Calculated properties

B2 AlRu [Pm-3m], (210) surface plane
functional: DFT (r2SCAN)
surface energy γ: 2.69 J/m2